{"compound": "Pt(111)/a-HfO2/Pt(111)", "system": "added N atom (bonded to 3 Pt at 1.96 to 1.98 Å and 1 Hf at 2.22 Å; 0.9 Å outside the electrode's outer plane) at interstitial N (0.9 Å outside the electrode's outer plane) in a stack", "method": "r²SCAN", "remark": "one small model of the interface; the stack has a lower, rebuilt form", "ground-state Bader charge of N [e]": -0.94}
{"compound": "alpha-Al2O3", "space_group": "R-3c", "system": "La on Al's site, net spin 2 μB at charge +2 and 1 μB at charge +1", "method": "HISS", "remark": "this method missed its lab check", "(2+/+) CTL above the VBM [eV]": 0.83, "(2+/+) CTL below the CBM [eV]": 8.61}
{"compound": "SiH2Cl2* → SiH2Cl* + Cl* on Si-terminated Mo3Si(110) with 8.9 Cl nm⁻² preadsorbed", "system": "slab area 1.35 × 10⁻¹⁴ cm² per cell", "method": "optB88-vdW//rev-vdW-DF2", "remark": "the same calculation in rev-vdW-DF2 missed its lab check on clean surfaces' barriers; it may split as it lands; the layer rearranges into a higher form than its reference, and a lower one may exist; DFT didn't follow the whole path", "energy barrier for the surface reaction from the adsorbed initial state [eV]": 3.14}
{"compound": "zinc-blende gallium(III) phosphide", "system": "Se incorporated on the P sublattice, charge +1, atom: Ga with 3 P at 2.34 Å and 1 Se at 2.52 Å, 2.5 Å from the defect", "method": "PBEsol ΔSCF on r2SCAN geometries", "remark": "such values missed their lab check, which had only other elements; one k-point can split like atoms by about 0.3 eV", "Ga 2p core-level shift relative to the perfect crystal [eV]": 0.57}
{"compound": "β-Si3N4", "space_group": "P63/m", "system": "Hf on Si's site next to Hf on Si's site, charge -1, spin 1/2, about C1 symmetry, nucleus: Si with 4 N at 1.68 to 1.75 Å, 3.0 Å from the atom with the most spin", "method": "HSE", "remark": "the isotropic part lacks core polarization", "weakest principal silicon-29 hyperfine coupling [MHz]": 0.01, "median-magnitude eigenvalue of A(²⁹Si) [MHz]": 0.38, "largest-magnitude principal component of A(²⁹Si) [MHz]": -8.71}
{"compound": "amorphous mixed oxide of indium, gallium and zinc in the atomic proportions 4:1:1", "system": "O atom (bonded to 4 In; 3.85 Å from the defect) at interstitial H (charge -1; as H on metal; nearest metals Ga at 1.6 Å, In at 2.8 Å, In at 3.1 Å, In at 3.3 Å and Ga at 3.3 Å)", "method": "HSE06 on r2SCAN geometries", "remark": "such values missed their lab check; a learned potential made the glass; usually not the lowest form at this charge", "¹⁷O quadrupolar coupling constant C_Q [MHz]": 2.01}
{"compound": "reaction Ru(cymene)(chd)* → Ru(chd)* + cymene* on Ru(10-15) precovered with 5.9 CO per nm²", "system": "1.69 nm² cell, chd: 1,3-cyclohexadiene, cymene: p-cymene", "method": "optB88-vdW//rev-vdW-DF2", "remark": "the same calculation in rev-vdW-DF2 missed its lab check on clean surfaces' barriers; the barrier may be too high, as the path starts above the reactants' lowest state; the clean surface was searched harder than the layer; only an estimate, as no saddle converged", "difference in gas-referenced transition-state energy between the covered and clean surfaces (covered − clean) [eV]": 2.10}
{"compound": "Hf0.5Zr0.5O2/SiO2 on Si(001)", "system": "Si atom (bonded to 1 H at 1.45 Å and 3 O at 1.59 to 1.69 Å; bonded to the added H; 2.3 Å into the amorphous SiO2 from the SiO2/Hf0.5Zr0.5O2 interface nearest the channel's lower face) at interstitial H (charge -1; 2.5 Å into the amorphous SiO2 from the SiO2/Hf0.5Zr0.5O2 interface nearest the channel's lower face) in a stack", "method": "r2SCAN ΔSCF on HSE06 geometries", "remark": "atoms' shifts narrowly missed their lab check; one small model of the interface; atoms move off their sites; the frozen core made Si's shifts 12% too large in test molecules; includes this model's interface dipole", "Si 2p XPS chemical shift from the mean binding energy inside the defect-free silicon [eV]": 3.50}
{"compound": "Si0.5Ge0.5(100)-(2×1), with one H on each dimer atom", "system": "In atom (in C2H6In; bonded to 2 C, and to Si of the surface) of the adsorbed product of the step Si-H* + InMe3 → Si-InMe2* + CH4, coverage 0.82 per nm²", "method": "PBEsol ΔSCF on r2SCAN+rVV10 geometries", "remark": "its lab check passed, but had no case like this; one random arrangement of the alloy; its calibration, in a metal, may not carry over; the product may have lower forms", "In 3d5/2 core-level binding energy (CLBE, from the surface's pre-adsorption vacuum level, aligned to one measured peak) [eV]": 449.09}
{"compound": "2×1-reconstructed Ge(100) with each dimer atom terminated by one H", "system": "reaction Ge-H* + AlMe3 → Ge-Me* + AlHMe2 (ligand's swap with surface hydrogen), slab model with a 1.28 nm² lateral cell", "method": "rev-vdW-DF2//r2SCAN+rVV10", "remark": "not checked against measurements", "precursor-state adsorption energy before reaction (negative = bound) [eV]": -0.52, "ΔE_rxn from the separated reactants to the separated products [eV]": 0.12, "E_rxn with the gaseous product still adsorbed, relative to the separated reactants [eV]": -0.39, "product desorption energy [eV]": 0.51}
{"compound": "AlHCl* dissociating to AlH* + Cl* on Al/Cu-terminated θ-CuAl2(101)", "method": "RPBE//rev-vdW-DF2", "energy barrier for the surface reaction from the adsorbed initial state [eV]": 0.46}
{"compound": "a shorted capacitor of polar (Pca21) ZrO2 (001) between Mo(110) electrodes", "system": "8 cation planes thick, bcc Mo strained to fit the film, abrupt single-domain model, polarization counted from cubic fluorite, with 1/2 O added and 1/2 H added for each outermost cation at its top interface, at the bottom electrode", "method": "PBEsol on r2SCAN+rVV10 geometries", "remark": "the same calculation in r2SCAN+rVV10 missed its lab check; includes any change in the interface's bonding", "n-type SBH difference between polarization states (away from minus toward the electrode) [eV]": 0.03}
{"compound": "oxygen vacancy with added hydrogen near the interface between HfO2 and (001) silicon", "system": "a-HfO2 region, 1.1 Å from interface 1 (top face of Si(001) facing HfO2)", "method": "HSE", "remark": "one site in one model; shallow levels aren't counted; includes a wider rearrangement of the stack; its depth differs with its charge", "charge state of lowest formation energy with E_F at the silicon valence band edge [e]": 1, "defect charge state with the Fermi level at the Si conduction band edge [e]": -1}
{"compound": "interstitial H in amorphous In-Hf-O with an In/Hf atomic ratio of 5/1", "system": "E_F = E_CBM, μ = ½E(H2)", "method": "r²SCAN", "remark": "a learned potential made the glass; not checked against measurements; some of its traps are shallow in r2SCAN, and may ionise in a larger cell", "SD of E_form over sites (charge state -1) [eV]": 0.49}
{"compound": "initially bare MgO(100), after replacing 2.8 O per nm² by S", "system": "1.41 nm² cell", "method": "r2SCAN+rVV10", "average Bader charge on added S atoms coordinated to 4 Mg [e]": -1.66, "mean bonded S-Mg interatomic distance, added S attached to 4 Mg [Å]": 2.426}
{"compound": "amorphous gallium-zinc oxide (5:1 Ga:Zn)", "system": "O atom (bonded to 3 Ga at 1.83 to 1.88 Å), quenched sample no. 5, free of defects", "method": "LAK on r2SCAN geometries", "remark": "such values missed their lab check; a learned potential made the glass", "¹⁷O quadrupolar coupling constant C_Q [MHz]": 5.48}
{"compound": "N2 on 4H-SiC(0001) terminated by one H atom per surface Si atom", "system": "not dissociated, surface concentration 1.02E14 cm-2", "method": "r2SCAN+rVV10", "surface deformation energy [eV]": 0.00, "E(adsorbate in adsorbed geometry) − E(relaxed free adsorbate) [eV]": 0.00, "interaction energy of adsorbate and substrate frozen in their adsorbed geometries [eV]": -0.07, "nonlocal vdW term of the adsorption energy [eV]": -0.06, "change in zero-point energy upon adsorption [eV]": 0.01, "highest harmonic wavenumber of the adsorbate [cm-1]": 2426}
{"compound": "SnI(H2O)5⁺ (aq)", "system": "pentagonal pyramidal, singlet", "method": "B3LYP-D4/C-PCM with no outer waters", "remark": "a structure keeps a stray imaginary mode", "length of the Sn–I bond [Å]": 2.928, "shortest tin–water bond length [Å]": 2.538, "greatest tin–oxygen bond length to an aqua ligand [Å]": 2.744}
{"compound": "IGZO", "space_group": "P2/m", "system": "missing Ga atom next to Al incorporated on the Ga sublattice, ordered cations, spin moment of 0 μB in the -1 charge state and 1 μB in the -2 charge state, with the -1 state in a metastable geometry", "method": "r²SCAN", "remark": "one charge is never the lowest (negative U); a lower electronic state was found; less sure for a partly filled level; such values missed their lab check", "emission linewidth at 0 K for electron capture by the -1 charge state [eV]": 0.32}
{"compound": "SiF4 adsorbed on Si-terminated tetragonal WSi2(112) precovered with 14.5 Si per nm²", "system": "1.24 nm² cell", "method": "rev-vdW-DF2", "remark": "this method missed its lab check on clean surfaces; an adsorbed state may be short-lived; the search may have missed a lower arrangement of the layer", "ΔE_ads (negative for stable adsorption) [eV]": -0.25, "ΔΔE_ads vs. clean surface (positive = weaker binding) [eV]": -0.04}
{"compound": "GaN(10-10), with one F on each top Ga and one H on each top N", "system": "Cl atom (in Cl2MoO2; bonded to Mo; one of 2 alike) of reacted MoO2Cl2 (turned into Cl2FMoO2 (with F from the slab, on F and Ga)), coverage 1.01 per nm²", "method": "HSE06 ΔSCF on r2SCAN+rVV10 geometries", "remark": "its lab check passed, but had no case like this; other products may be lower", "Cl 2p3/2 core-level binding energy (CLBE, from the surface's pre-adsorption vacuum level, aligned to one measured peak) [eV]": 204.64}
{"compound": "amorphous indium-gallium oxide (1:5 In:Ga)", "system": "In atom (bonded to 5 O; 2.59 Å from the defect) at interstitial H (charge -1; as a hydroxyl; nearest metals Ga at 2.4 Å, Ga at 2.5 Å, In at 2.6 Å, Ga at 3.0 Å and Ga at 3.1 Å)", "method": "r²SCAN", "remark": "not checked against measurements; a learned potential made the glass; metals trap two of the electrons, and in HSE06 such forms are almost never as stable as charge +1; without the cell's charged background, about 0.2 eV higher per unit of positive charge; with the core hole its sign may differ", "initial-state contribution to the In 1s binding energy shift from the average over In atoms in the defect-free film [eV]": 0.30, "In 1s BE shift (initial state only, same atom, defective minus pristine) [eV]": -0.21}
{"compound": "ordered ZnSe0.25S0.75", "space_group": "P-43m", "system": "Ti interstitial defect, chemically ordered alloy, growth conditions giving the lowest formation energy, Δμ(Ti) = -1.35 eV with respect to elemental Ti", "method": "r2SCAN with HSE06 band edges", "remark": "a lower state may be missing; an unsure finite-size correction; not checked against measurements", "formation energy at the VBM for charge state +4 [eV]": -1.14, "formation energy at the VBM for charge state +3 [eV]": -0.84}
{"compound": "monoclinic hafnia", "space_group": "P2_1/c", "system": "Ta incorporated on the Hf sublattice next to N incorporated on the O sublattice, lowest-energy configuration for each charge state", "method": "HSE", "remark": "the pair may not be bound; the supercell may bias an open shell's anisotropy; not checked against measurements", "lowest principal elastic dipole moment at charge +3 and E_F = E_v (positive sign: defect expands the lattice) [eV]": -5.3, "second-largest principal value of the elastic dipole tensor P_ij at q = +3 with the Fermi level at the valence band edge (positive sign for expansion) [eV]": 0.6, "largest principal elastic dipole component, q = +3, Fermi level referenced to and set at the VBM (positive sign for lattice dilation) [eV]": 9.6}
{"compound": "amorphous indium-zinc oxide (1:2 In:Zn)", "system": "metal with a share of the trapped electrons at interstitial H (charge -1; with two electrons trapped on metals)", "method": "r²SCAN", "remark": "such values missed their lab check, which had only other elements; a learned potential made the glass; most sites may ionize in a larger cell; most sites include a lasting rearrangement of the glass; most sites are probably less stable than at charge +1", "4-site mean of the magnitude of C_Q = eQV_zz/h for In-115 bound to 5 O [MHz]": 138}
{"compound": "HfZrO4", "space_group": "Pc", "system": "N on O's site next to Y on Zr's site, polar orthorhombic phase, Hf and Zr in alternate (001) planes, charge +2, on the O site with 2 Hf at 2.04 to 2.13 Å and 1 Zr at 2.17 Å", "method": "r²SCAN", "remark": "such values missed their lab check, which had only other elements", "initial-state Zr 3d core-level binding energy shift relative to the pristine crystal for an atom 4.7 Å from the defect center [eV]": 0.52}
{"compound": "amorphous mixed oxide of indium, gallium and zinc in the atomic proportions 3:1:1", "system": "Ga atom (bonded to 5 O; to 4 O without the defect; 2.40 Å from the defect) at interstitial H (charge -1; as a hydroxyl; nearest metals Ga at 2.4 Å, Ga at 2.4 Å, In at 3.0 Å, In at 3.0 Å and Zn at 3.3 Å)", "method": "r²SCAN", "remark": "not checked against measurements; a learned potential made the glass; metals trap two of the electrons, and in HSE06 such forms are almost never as stable as charge +1; includes a lasting rearrangement of the glass; without the cell's charged background, about 0.2 eV higher per unit of positive charge; with the core hole its sign may differ", "initial-state contribution to the Ga 1s binding energy shift from the average over Ga atoms in the defect-free film [eV]": 0.15, "Ga 1s BE shift (initial state only, same atom, defective minus pristine) [eV]": -0.02}
{"compound": "bare Ta(110)", "system": "surface Ta atom (bonded to 10 Ta, and to 2 C and W of the adsorbate; level with the adsorbate-free surface's top heavy atom) beside reacted W(CO)6 (split into C5O5W (on Ta) and CO (on Ta)), coverage 0.81 per nm²", "method": "r2SCAN+rVV10", "remark": "other products may be lower", "shortest Ta–Ta bond length [Å]": 2.74, "d_max(Ta–Ta) [Å]": 3.63, "Ta–C(ads) bond length [Å]": 2.12, "Ta–W(ads) bond length [Å]": 2.72}
{"compound": "Ga_i in amorphous La2O3", "system": "total cell charge +3, mean over cells of the lowest-energy site", "method": "r²SCAN", "remark": "this method missed its lab check; a learned potential made the glass", "d_min(Ga–X), X = any neighbouring atom [Å]": 1.83}
{"compound": "Ru/1T-HfSe2 monolayer (single adatom)", "method": "r2SCAN+rVV10", "shortest interatomic distance to Se at the equilibrium adsorption site (lowest in energy) [Å]": 2.43, "height above the topmost atom of the clean surface at the most stable adsorption site [Å]": 0.58, "Bader charge at the most stable site [e]": 0.00, "abs(μ_spin) on the adatom (Hirshfeld, lowest site) [μB]": 1.57}
{"compound": "F⁻-mediated splitting of SiF3-N(CH3)SiH3 (SiCN model cluster) at its Si–N bond under aqueous conditions", "system": "extra explicit waters: 3, etchant: 1 M, mechanism: associative", "method": "LC-ωPBE-D3(BJ)/SMD//B3LYP-D4", "remark": "this method missed its lab check; the change with temperature is unreliable; ωB97M-V's Si-N barriers are far below those from measured etch rates", "log10 of the pseudo-first-order Eyring rate constant per bond in s⁻¹ at 80 °C and 1 mol/L etchant": 5.6}
{"compound": "the aqueous cleavage of the Si-N bond of SiF2-NH in the ring SiF2NH(SiH2NH)3 (a cluster model of silicon nitride) by OH⁻", "system": "3 further explicit waters, etchant at 1 mol/L, associative path", "method": "ωB97M-V/C-PCM//B3LYP-D4", "remark": "this method missed its lab check; ωB97M-V's Si-N barriers are far below those from measured etch rates", "Gibbs free energy of activation ΔG‡ at 25 °C for the greatest climb from the reactants or any previously reached minimum [kJ/mol]": 60.3, "log10 of the pseudo-first-order Eyring rate constant per bond in s⁻¹ at 25 °C and 1 mol/L etchant": 2.2}